Relaxed structures from a DFT study of interstitial H at the (-111) twin boundary in monoclinic HfO2

They can include metastable forms and reference structures, such as a clean host or a free molecule. Learned potentials proposed many of the starting structures, and made any amorphous part.

A periodic cell (HHf120O240, charge +1), relaxed in r2SCAN:
361
Lattice="10.2331 -6.5272 0 9.9524 6.5272 0 3.0351 1.2752 31.4417" pbc="T T T"
O 1.658 0.687 0.045
O 8.388 0.686 0.045
O 15.115 0.686 0.045
O 10.016 -2.761 0.279
O 6.509 3.766 0.279
O 13.234 3.764 0.281
Hf 9.958 -4.966 0.525
O 6.283 -0.598 0.476
O 13.008 -0.599 0.473
Hf 6.454 1.561 0.525
Hf 13.182 1.562 0.526
O 9.503 5.928 0.47
Hf 8.288 -1.407 0.739
Hf 15.014 -1.408 0.736
Hf 11.51 5.12 0.734
Hf 5.081 -2.107 1.11
Hf 11.805 -2.1 1.121
Hf 8.301 4.424 1.116
O 7.003 -2.968 1.246
O 13.727 -2.967 1.244
Hf 3.276 1.519 1.246
Hf 10.004 1.518 1.248
Hf 16.732 1.517 1.248
O 10.223 3.56 1.243
O 3.495 -0.643 1.574
O 10.22 -0.642 1.582
O 16.947 -0.643 1.58
O 11.523 -4.115 1.838
O 8.019 2.412 1.837
O 14.749 2.41 1.836
O 8.745 -4.936 2.155
O 5.24 1.595 2.153
O 11.968 1.593 2.154
O 8.02 -0.954 2.8
O 14.746 -0.956 2.798
O 11.244 5.574 2.791
O 5.24 -1.79 3.169
O 11.965 -1.789 3.175
O 8.46 4.74 3.171
O 3.043 1.306 3.421
O 9.771 1.308 3.423
O 16.499 1.308 3.424
Hf 3.239 -0.879 3.685
Hf 9.957 -0.877 3.702
Hf 16.685 -0.878 3.696
O 9.794 -2.917 3.831
O 6.289 3.611 3.831
O 13.021 3.61 3.829
Hf 11.745 -3.835 3.968
Hf 8.239 2.693 3.97
Hf 14.969 2.694 3.972
Hf 8.503 -4.475 4.142
Hf 4.999 2.05 4.141
Hf 11.728 2.052 4.14
O 10.449 -5.363 4.332
O 6.944 1.165 4.33
O 13.672 1.164 4.328
Hf 6.76 -0.871 4.397
Hf 13.484 -0.87 4.395
Hf 9.981 5.657 4.387
O 6.988 -3.06 4.719
O 13.716 -3.062 4.718
O 10.212 3.467 4.713
O 4.768 0.023 4.916
O 11.493 0.027 4.92
O 18.22 0.026 4.92
O 8.684 -0.771 5.305
O 15.411 -0.769 5.299
O 11.912 5.748 5.282
O 11.538 -3.367 5.968
O 14.767 3.141 5.977
O 8.034 3.152 5.971
O 8.731 -4.196 6.347
O 5.231 2.332 6.343
O 11.959 2.334 6.341
O 9.738 5.432 6.548
O 6.513 -1.094 6.56
O 13.236 -1.096 6.555
Hf 6.752 -3.285 6.861
Hf 13.478 -3.287 6.857
Hf 9.977 3.244 6.851
O 3.06 1.204 6.971
O 9.782 1.21 6.982
O 16.512 1.204 6.992
Hf 5.011 0.316 7.099
Hf 11.732 0.321 7.1
Hf 18.452 0.309 7.094
Hf 1.782 -0.368 7.255
Hf 15.207 -0.351 7.283
Hf 8.485 -0.343 7.297
O 3.714 -1.244 7.423
O 10.434 -1.232 7.442
O 17.156 -1.236 7.44
Hf 10.243 -3.253 7.53
Hf 13.472 3.247 7.549
Hf 6.74 3.253 7.542
O 10.504 -5.468 7.817
O 6.98 1.065 7.862
O 13.701 1.058 7.859
O 8.261 -2.357 8.083
O 14.982 -2.359 8.08
O 11.483 4.169 8.077
O 12.176 -3.198 8.449
O 8.682 3.359 8.44
O 15.415 3.332 8.459
O 4.814 0.723 9.114
O 11.527 0.733 9.115
O 18.295 0.734 9.125
O 2.008 -0.057 9.469
O 8.716 -0.055 9.508
O 15.441 -0.055 9.494
O 10.002 -3.526 9.701
O 6.501 3.025 9.701
O 13.224 3.029 9.702
Hf 20.292 0.86 9.879
Hf 6.733 0.829 10.009
Hf 13.435 0.838 10.005
O 6.548 -1.211 10.099
O 13.272 -1.2 10.09
O 9.77 5.357 10.12
Hf 8.492 -2.088 10.267
Hf 15.216 -2.094 10.261
Hf 11.714 4.442 10.268
Hf 11.979 -2.72 10.436
Hf 8.471 3.785 10.417
Hf 15.198 3.802 10.441
O 13.929 -3.642 10.596
Hf 16.933 0.827 10.649
O 17.187 2.85 10.62
O 10.418 2.888 10.578
Hf 3.553 0.842 10.708
Hf 10.257 0.843 10.711
O 10.439 -1.349 10.985
O 17.185 -1.325 10.981
O 13.668 5.184 10.992
O 11.76 -4.785 11.217
O 8.25 1.768 11.239
O 14.975 1.755 11.22
O 5.473 0.925 11.621
O 12.192 0.928 11.619
H 19.114 -0.238 11.705
O 19.025 0.73 11.653
O 8.241 -1.621 12.266
O 14.977 -1.619 12.261
O 11.468 4.902 12.273
O 12.169 -2.459 12.585
O 8.694 4.124 12.57
O 15.425 4.076 12.582
O 3.263 0.611 12.829
O 9.99 0.606 12.836
O 16.77 0.64 12.788
O 9.948 -3.63 13.128
Hf 10.195 -1.555 13.168
Hf 16.921 -1.546 13.176
O 6.49 2.944 13.173
O 13.225 2.931 13.177
Hf 13.433 4.973 13.174
Hf 11.91 -4.481 13.267
Hf 8.405 2.078 13.283
Hf 15.144 2.058 13.264
Hf 5.193 1.38 13.689
Hf 11.926 1.375 13.687
Hf 18.639 1.41 13.804
Hf 7.028 -1.581 13.899
Hf 13.748 -1.594 13.894
O 7.21 0.578 13.946
O 13.937 0.571 13.933
Hf 10.268 4.925 13.924
O 20.665 0.583 13.997
O 13.677 -3.8 14.141
O 10.183 2.737 14.14
O 16.891 2.721 14.183
O 5.095 -0.703 14.368
O 11.824 -0.711 14.364
O 18.555 -0.701 14.376
O 8.94 -1.354 14.731
O 15.666 -1.321 14.727
O 12.172 5.18 14.739
O 5.342 2.233 15.533
O 12.069 2.224 15.537
O 18.797 2.266 15.575
O 11.596 -3.285 15.776
O 8.099 3.233 15.758
O 14.817 3.26 15.802
O 6.971 -1.931 16.083
O 13.704 -1.937 16.07
O 10.197 4.59 16.091
O 3.539 0.361 16.206
O 10.268 0.353 16.202
O 17.003 0.377 16.199
Hf 13.626 -4.097 16.371
Hf 10.121 2.423 16.374
Hf 16.824 2.448 16.408
Hf 5.011 -1.132 16.545
Hf 11.745 -1.136 16.539
Hf 18.474 -1.131 16.546
Hf 8.441 -0.542 16.759
Hf 15.171 -0.537 16.751
Hf 11.666 5.992 16.76
O 6.452 0.324 16.937
O 13.184 0.319 16.932
O 19.904 0.331 16.94
Hf 6.66 2.388 17.028
Hf 13.378 2.39 17.039
Hf 10.179 -4.13 17.064
O 9.885 -1.953 17.336
O 16.616 -1.948 17.322
O 13.101 4.579 17.338
O 12.081 -5.026 17.576
O 8.574 1.498 17.568
O 15.296 1.497 17.575
O 4.626 2.53 17.959
O 11.35 2.524 17.963
O 18.078 2.536 17.981
O 12.089 -1.702 18.505
O 8.583 4.827 18.507
O 15.312 4.824 18.508
O 8.151 -0.846 18.886
O 14.881 -0.849 18.882
O 11.373 5.684 18.889
O 10.355 -3.932 19.201
O 6.846 2.595 19.184
O 13.571 2.593 19.192
Hf 10.127 -1.741 19.473
Hf 16.856 -1.746 19.466
O 3.605 0.303 19.519
O 10.332 0.305 19.52
O 17.059 0.303 19.521
Hf 13.351 4.782 19.471
Hf 11.873 -5.347 19.726
Hf 8.363 1.183 19.717
Hf 15.091 1.179 19.722
Hf 4.875 1.862 19.905
Hf 11.601 1.862 19.911
Hf 18.328 1.86 19.917
O 13.148 -3.798 20.106
Hf 6.633 -1.761 20.126
Hf 13.362 -1.761 20.123
O 9.641 2.73 20.104
O 16.365 2.728 20.113
Hf 9.856 4.767 20.126
O 6.395 0.423 20.437
O 13.123 0.421 20.439
O 19.851 0.422 20.442
O 8.61 -2.641 20.673
O 15.341 -2.643 20.669
O 11.834 3.886 20.671
O 11.425 -1.818 21.03
O 7.917 4.708 21.029
O 14.647 4.71 21.031
O 8.581 0.693 21.695
O 15.309 0.69 21.699
O 11.806 7.219 21.7
O 4.649 1.556 22.069
O 11.377 1.557 22.07
O 18.105 1.557 22.075
O 6.868 -1.548 22.285
O 13.598 -1.55 22.284
O 10.092 4.978 22.285
Hf 6.634 0.64 22.591
Hf 13.362 0.638 22.594
Hf 20.091 0.639 22.596
O 10.333 -3.845 22.666
O 6.829 2.682 22.665
O 13.557 2.682 22.665
Hf 8.378 -2.952 22.86
Hf 15.107 -2.953 22.857
Hf 11.603 3.574 22.859
Hf 11.631 -2.304 23.023
Hf 8.126 4.223 23.022
Hf 14.854 4.223 23.023
O 9.675 -1.41 23.205
O 16.403 -1.411 23.205
O 12.899 5.117 23.206
Hf 3.145 0.632 23.29
Hf 9.87 0.632 23.287
Hf 16.599 0.632 23.29
O 13.14 -3.708 23.588
O 9.635 2.819 23.588
O 16.363 2.82 23.59
O 5.125 -0.283 23.801
O 11.854 -0.284 23.801
O 18.582 -0.284 23.802
O 7.923 0.579 24.176
O 14.651 0.579 24.177
O 21.381 0.579 24.178
O 15.315 -3.442 24.841
O 11.811 3.084 24.842
O 18.54 3.085 24.844
O 11.396 -2.614 25.199
O 7.892 3.913 25.199
O 14.62 3.913 25.199
O 3.381 0.849 25.437
O 10.109 0.848 25.435
O 16.837 0.848 25.436
Hf 13.376 -3.495 25.754
O 6.864 -1.458 25.758
O 13.592 -1.458 25.76
Hf 9.871 3.032 25.754
Hf 16.6 3.032 25.755
O 10.088 5.069 25.759
Hf 11.632 -0.592 25.972
Hf 18.361 -0.592 25.972
Hf 14.856 5.935 25.972
Hf 8.141 0.086 26.161
Hf 14.869 0.087 26.163
Hf 11.364 6.614 26.163
Hf 9.882 -3.511 26.41
O 6.171 0.966 26.356
O 12.899 0.966 26.357
O 19.627 0.967 26.357
Hf 6.377 3.015 26.407
Hf 13.106 3.015 26.409
O 9.659 -1.326 26.682
O 16.387 -1.327 26.68
O 12.882 5.201 26.68
O 11.854 -4.407 26.986
O 8.351 2.118 26.984
O 15.079 2.119 26.985
O 14.651 -3.551 27.363
O 11.146 2.977 27.364
O 17.874 2.978 27.365
O 11.883 -1.273 27.903
O 18.612 -1.274 27.902
O 15.108 5.254 27.902
O 7.933 -0.237 28.298
O 14.663 -0.236 28.299
O 11.157 6.291 28.299
O 10.119 -3.306 28.549
O 6.617 3.22 28.544
O 13.345 3.221 28.546
Hf 9.845 -1.125 28.844
Hf 16.573 -1.127 28.841
Hf 13.068 5.402 28.841
O 3.328 0.942 28.919
O 10.057 0.942 28.919
O 16.787 0.941 28.918
Hf 8.064 1.805 29.118
Hf 14.793 1.805 29.119
Hf 21.521 1.805 29.12
Hf 4.761 2.39 29.33
Hf 11.491 2.389 29.331
Hf 18.218 2.387 29.331
Hf 13.113 -1.17 29.497
Hf 9.608 5.356 29.498
Hf 16.336 5.357 29.498
O 6.235 0.902 29.652
O 12.964 0.903 29.651
O 19.691 0.902 29.652
O 13.047 -3.329 29.783
O 9.544 3.198 29.783
O 16.274 3.199 29.783
O 15.141 -1.954 30.125
O 8.413 -1.939 30.142
O 11.636 4.578 30.13
O 11.17 -0.964 30.323
O 17.896 -0.967 30.322
O 14.392 5.561 30.32
O 7.58 2.585 31.126
O 14.308 2.585 31.127
O 21.036 2.585 31.128

A periodic cell (HHf120O240, charge +1), relaxed in r2SCAN:
361
Lattice="10.2331 -6.5272 0 9.9524 6.5272 0 3.0351 1.2752 31.4417" pbc="T T T"
O 1.643 0.724 0.056
O 8.371 0.724 0.056
O 15.1 0.724 0.056
O 9.999 -2.722 0.289
O 6.495 3.806 0.289
O 13.225 3.806 0.288
Hf 9.943 -4.927 0.539
O 6.264 -0.561 0.481
O 12.993 -0.561 0.481
Hf 6.438 1.6 0.538
Hf 13.168 1.6 0.537
O 9.489 5.967 0.482
Hf 8.271 -1.369 0.751
Hf 15 -1.369 0.751
Hf 11.496 5.158 0.751
Hf 5.061 -2.061 1.136
Hf 11.79 -2.062 1.133
Hf 8.286 4.466 1.132
O 6.984 -2.928 1.255
O 13.713 -2.928 1.255
Hf 3.259 1.557 1.26
Hf 9.988 1.557 1.259
Hf 16.717 1.557 1.261
O 10.209 3.599 1.255
O 3.477 -0.603 1.592
O 10.205 -0.603 1.59
O 16.934 -0.603 1.591
O 11.509 -4.077 1.846
O 8.005 2.451 1.843
O 14.733 2.451 1.846
O 8.729 -4.894 2.164
O 5.224 1.632 2.163
O 11.954 1.632 2.162
O 8.003 -0.915 2.807
O 14.732 -0.914 2.807
O 11.228 5.613 2.807
O 5.223 -1.749 3.185
O 11.952 -1.75 3.183
O 8.447 4.778 3.183
O 3.028 1.348 3.433
O 9.757 1.347 3.431
O 16.485 1.347 3.433
Hf 3.215 -0.838 3.712
Hf 9.943 -0.838 3.71
Hf 16.672 -0.838 3.711
O 9.78 -2.877 3.839
O 6.274 3.65 3.836
O 13.005 3.65 3.838
Hf 11.73 -3.794 3.982
Hf 8.226 2.732 3.979
Hf 14.956 2.733 3.984
Hf 11.716 2.089 4.15
Hf 8.489 -4.436 4.154
Hf 4.984 2.091 4.152
O 10.434 -5.322 4.336
O 6.929 1.204 4.335
O 13.66 1.204 4.336
Hf 6.744 -0.829 4.409
Hf 13.473 -0.83 4.407
Hf 9.968 5.699 4.407
O 6.975 -3.02 4.725
O 13.703 -3.02 4.725
O 10.203 3.507 4.718
O 4.751 0.065 4.929
O 11.482 0.064 4.925
O 18.209 0.065 4.928
O 8.669 -0.729 5.308
O 15.399 -0.731 5.31
O 11.894 5.798 5.31
O 11.526 -3.34 5.98
O 8.024 3.19 5.972
O 14.751 3.19 5.98
O 5.216 2.37 6.348
O 11.949 2.369 6.347
O 8.721 -4.158 6.35
O 6.498 -1.055 6.564
O 13.227 -1.054 6.563
O 9.723 5.471 6.562
Hf 9.974 3.28 6.85
Hf 6.739 -3.245 6.866
Hf 13.465 -3.246 6.863
O 3.043 1.247 6.993
O 9.774 1.246 6.986
O 16.5 1.246 6.99
Hf 4.991 0.352 7.111
Hf 11.721 0.351 7.107
Hf 18.449 0.352 7.109
Hf 1.747 -0.308 7.303
Hf 8.476 -0.307 7.301
Hf 15.204 -0.306 7.301
O 3.694 -1.198 7.449
O 10.421 -1.199 7.443
O 17.151 -1.2 7.45
Hf 6.725 3.29 7.542
Hf 10.229 -3.234 7.552
Hf 13.458 3.293 7.554
O 10.471 -5.428 7.868
O 6.965 1.099 7.865
O 13.696 1.1 7.869
O 8.245 -2.32 8.087
O 14.971 -2.32 8.084
O 11.471 4.206 8.083
O 8.673 3.374 8.43
O 12.17 -3.135 8.452
O 15.398 3.384 8.455
O 4.796 0.767 9.126
O 11.531 0.76 9.122
O 18.255 0.778 9.12
O 1.984 -0.014 9.514
O 8.714 -0.02 9.505
O 15.439 -0.018 9.514
O 9.992 -3.462 9.707
O 6.492 3.063 9.697
O 13.218 3.069 9.709
Hf 6.717 0.875 10.008
Hf 13.451 0.877 10.011
Hf 20.178 0.876 10.01
O 6.534 -1.154 10.104
O 13.264 -1.157 10.114
O 9.763 5.369 10.09
Hf 15.202 -2.05 10.254
Hf 8.483 -2.04 10.264
Hf 11.712 4.487 10.266
Hf 11.964 -2.688 10.429
Hf 8.491 3.82 10.389
Hf 15.189 3.848 10.435
O 13.909 -3.603 10.586
O 10.42 2.917 10.574
O 17.14 2.929 10.599
Hf 3.53 0.885 10.713
Hf 10.265 0.873 10.703
Hf 16.985 0.901 10.699
O 10.433 -1.307 11.005
O 17.185 -1.31 10.959
O 13.658 5.228 11.008
O 11.743 -4.724 11.247
O 8.249 1.791 11.229
O 14.971 1.802 11.239
O 5.465 0.982 11.636
O 12.197 0.967 11.635
O 18.916 0.958 11.629
O 8.233 -1.592 12.275
O 14.995 -1.629 12.282
O 11.463 4.92 12.279
O 12.19 -2.392 12.598
O 8.703 4.111 12.555
O 15.4 4.125 12.591
O 9.989 0.648 12.836
O 16.715 0.627 12.837
O 3.258 0.652 12.847
Hf 17.032 -1.553 13.033
O 9.988 -3.556 13.194
Hf 10.184 -1.512 13.175
O 6.5 2.976 13.202
O 13.212 2.965 13.209
Hf 13.424 5.015 13.175
Hf 11.906 -4.431 13.277
Hf 8.412 2.076 13.254
Hf 15.126 2.101 13.265
Hf 5.187 1.414 13.697
Hf 11.911 1.417 13.696
Hf 18.644 1.416 13.686
Hf 7.014 -1.553 13.899
Hf 13.711 -1.552 13.865
Hf 10.257 4.976 13.909
O 7.198 0.611 13.957
O 13.947 0.581 13.959
O 20.65 0.61 13.961
O 13.672 -3.747 14.158
O 10.151 2.76 14.17
O 16.887 2.764 14.151
O 5.084 -0.666 14.384
O 11.809 -0.663 14.377
O 18.534 -0.689 14.366
O 8.924 -1.303 14.743
O 15.769 -1.278 14.726
O 12.152 5.228 14.745
H 16.225 -0.416 14.941
O 5.332 2.288 15.548
O 18.765 2.246 15.553
O 12.057 2.25 15.557
O 11.596 -3.228 15.807
O 8.084 3.315 15.847
O 14.807 3.281 15.81
O 13.716 -1.857 16.045
O 6.954 -1.904 16.091
O 16.875 0.385 16.135
O 10.184 4.626 16.097
O 3.528 0.407 16.218
O 10.253 0.386 16.228
Hf 13.612 -4.059 16.381
Hf 10.101 2.463 16.393
Hf 16.816 2.478 16.377
Hf 11.71 -1.104 16.547
Hf 4.999 -1.095 16.553
Hf 18.459 -1.122 16.56
Hf 8.419 -0.505 16.764
Hf 11.648 6.026 16.765
Hf 15.071 -0.491 16.922
O 6.431 0.362 16.946
O 19.88 0.35 16.943
Hf 10.138 -4.107 17.042
O 13.129 0.363 17.009
Hf 6.635 2.432 17.056
Hf 13.357 2.442 17.059
O 9.857 -1.925 17.341
O 13.088 4.617 17.345
O 16.583 -1.893 17.369
O 12.051 -4.995 17.574
O 8.551 1.528 17.58
O 15.27 1.54 17.616
O 18.048 2.538 17.969
O 4.597 2.586 17.976
O 11.329 2.577 17.981
O 12.072 -1.672 18.517
O 8.566 4.867 18.526
O 15.292 4.865 18.522
O 8.132 -0.812 18.896
O 14.844 -0.802 18.942
O 11.356 5.719 18.898
O 10.323 -3.9 19.194
O 6.824 2.633 19.207
O 13.547 2.642 19.217
Hf 10.105 -1.709 19.477
Hf 16.848 -1.711 19.504
O 3.584 0.348 19.523
O 10.314 0.339 19.532
O 17.027 0.342 19.533
Hf 13.332 4.827 19.486
Hf 11.845 -5.31 19.727
Hf 8.347 1.217 19.73
Hf 15.067 1.247 19.77
Hf 4.851 1.902 19.925
Hf 11.579 1.9 19.928
Hf 18.31 1.896 19.923
O 13.121 -3.763 20.123
Hf 6.614 -1.713 20.139
O 9.62 2.767 20.118
O 16.349 2.774 20.136
Hf 9.846 4.804 20.143
Hf 13.32 -1.731 20.161
O 6.375 0.461 20.449
O 19.829 0.458 20.45
O 13.098 0.465 20.466
O 8.592 -2.607 20.678
O 15.315 -2.603 20.687
O 11.812 3.927 20.686
O 11.395 -1.786 21.045
O 18.139 -1.781 21.05
O 14.626 4.755 21.045
O 8.562 0.729 21.708
O 15.289 0.729 21.725
O 22.018 0.726 21.705
O 4.63 1.595 22.081
O 11.354 1.598 22.087
O 18.086 1.592 22.083
O 6.851 -1.51 22.297
O 13.571 -1.512 22.306
O 10.074 5.017 22.301
Hf 6.616 0.678 22.608
Hf 13.339 0.68 22.619
Hf 20.073 0.676 22.608
O 10.313 -3.808 22.677
O 6.809 2.722 22.679
O 13.539 2.722 22.675
Hf 8.358 -2.917 22.872
Hf 15.089 -2.916 22.878
Hf 11.584 3.614 22.877
Hf 11.608 -2.269 23.047
Hf 8.109 4.26 23.047
Hf 14.837 4.263 23.039
O 9.653 -1.373 23.218
O 16.384 -1.372 23.219
O 12.88 5.155 23.221
Hf 3.123 0.67 23.3
Hf 9.849 0.67 23.304
Hf 16.584 0.67 23.312
O 13.121 -3.673 23.602
O 9.616 2.857 23.604
O 16.345 2.857 23.601
O 5.107 -0.244 23.812
O 11.83 -0.245 23.816
O 18.564 -0.246 23.816
O 7.904 0.618 24.189
O 14.633 0.62 24.196
O 21.362 0.617 24.188
O 15.298 -3.407 24.856
O 11.795 3.117 24.855
O 18.521 3.119 24.853
O 11.378 -2.576 25.211
O 7.874 3.951 25.213
O 14.603 3.951 25.21
O 3.362 0.885 25.447
O 10.089 0.886 25.45
O 16.82 0.885 25.452
Hf 13.359 -3.459 25.771
O 6.847 -1.42 25.768
O 13.574 -1.421 25.77
Hf 9.855 3.068 25.772
Hf 16.583 3.07 25.77
O 10.071 5.106 25.769
Hf 11.614 -0.554 25.99
Hf 18.345 -0.555 25.99
Hf 14.839 5.972 25.986
Hf 8.124 0.124 26.178
Hf 14.852 0.123 26.182
Hf 11.349 6.65 26.177
Hf 9.864 -3.476 26.423
O 6.153 1.003 26.369
O 12.88 1.003 26.373
O 19.611 1.003 26.369
Hf 6.361 3.052 26.425
Hf 13.09 3.052 26.424
O 9.642 -1.29 26.692
O 16.37 -1.29 26.694
O 12.866 5.237 26.692
O 11.838 -4.371 26.995
O 8.333 2.157 26.997
O 15.061 2.157 26.997
O 14.634 -3.514 27.376
O 11.13 3.015 27.376
O 17.858 3.014 27.374
O 11.868 -1.239 27.915
O 18.597 -1.239 27.915
O 15.092 5.29 27.913
O 7.917 -0.199 28.31
O 14.645 -0.199 28.313
O 11.142 6.328 28.31
O 10.105 -3.272 28.556
O 6.6 3.256 28.558
O 13.329 3.256 28.558
Hf 9.829 -1.089 28.855
Hf 16.558 -1.089 28.857
O 3.313 0.979 28.93
O 10.041 0.978 28.929
O 16.769 0.979 28.929
Hf 13.053 5.439 28.855
Hf 8.048 1.842 29.136
Hf 14.776 1.842 29.136
Hf 21.505 1.842 29.135
Hf 4.746 2.426 29.346
Hf 11.475 2.426 29.346
Hf 18.204 2.426 29.345
Hf 13.096 -1.135 29.513
Hf 9.593 5.393 29.512
Hf 16.321 5.393 29.511
O 6.218 0.938 29.663
O 12.946 0.939 29.664
O 19.676 0.939 29.663
O 13.032 -3.292 29.795
O 9.528 3.235 29.795
O 16.255 3.235 29.794
O 8.397 -1.92 30.133
O 15.125 -1.916 30.138
O 11.621 4.612 30.137
O 11.152 -0.93 30.333
O 17.882 -0.929 30.334
O 14.377 5.598 30.333
O 7.563 2.623 31.137
O 14.292 2.623 31.137
O 21.02 2.623 31.137
